Computed values

Formula & Symmetry & System & Method & Remark & Highest optical phonon frequency at Γ [cm-1] \\
\hline
Al$_4$Fe & I4/m, No. 87 & - & DFT-PBEsol & without LO-TO splitting & 407 \\
HfS$_6$SnSr$_2$ & P4mm, No. 99 & - & SevenNet-0 (machine-learned potential) & without LO-TO splitting & 370 \\
C$_{19}$H$_{15}$NO$_6$S$_4$ & P$\bar{1}$, No. 2 & external pressure of 0.5 GPa & HSE06+D3(BJ) & doubtful: the cell isn't fully relaxed; without LO-TO splitting & 3239 \\
CaLuSSe & P4mm, No. 99 & - & DFT (r2SCAN) & without LO-TO splitting & 316 \\
CuK$_5$O$_2$Te & P4/mmm, No. 123 & - & MACE-MPA-0 (machine-learned potential) & without LO-TO splitting & 627 \\
Al$_3$O$_7$Sb & R3m, No. 160 & - & MACE-MPA-0 (machine-learned potential) & without LO-TO splitting & 929 \\
C$_4$H$_{12}$Br$_4$CuN$_2$ & C2/c, No. 15 & external pressure of 3 GPa & SevenNet-0+D3(BJ) (machine-learned potential) & without LO-TO splitting & 3050 \\
ordered LaCd$_{0.5}$Zn$_{0.5}$PO & P$\bar{4}$m2, No. 115 & - & MACE-MPA-0 (machine-learned potential) & without LO-TO splitting & 445 \\